Simulation summary

r²SCAN+rVV10 run on H-terminated Si(110) (one H per surface Si atom), etch step (*Si)(*SiH)2SiH + CF3(g) → (*Si)(*SiH)2Si• + CHF3(g) (CF3• taking H), cell area 1.25 nm² (remark: this method missed its lab check on barriers; semilocal DFT tends to lower or remove radicals' barriers) finished: activation barrier (from the adsorbed state) = 0.07 eV, transition-state energy (relative to the separated reactants) = -0.11 eV, reverse barrier (from the adsorbed products) = 1.19 eV, overall barrier (largest rise from any state to a later one, desorption included) = 0.16 eV